First-principles data

Task: estimate the PBEsol on HSE06 geometries result for Cr on Ti's site in tetragonal SrTiO3 (space group I4/mcm) (charge 0, spin 1, about C1 symmetry, nucleus: O with 1 Ti at 1.90 Å, 1 Cr at 1.99 Å and 3 Sr at 2.68 to 2.77 Å, 1.99 Å from the atom with the most spin) (remark: some of the distortion may be the host's own).
Answer: Fermi contact hyperfine coupling a_iso of ¹⁷O 1.75 MHz, A_dip(¹⁷O) (A∥ = A_iso + 2A_dip) -1.57 MHz, ¹⁷O quadrupole coupling constant -1.92 MHz and integrated spin magnetization in the atom's Voronoi volume 0.004 electrons